DFT results

| Crystal | Symmetry | Case | Method | Result |
|---|---|---|---|---|
| GaAl3PN2As | Pm | - | PET-OMAD-S (machine-learned potential) | cell volume per atom 15.3 Å³ per atom |
| Sc<sub>2</sub>RuIn | P4/mmm, tetragonal | at 6 GPa | HSE06 | theoretical band gap 0.00 eV |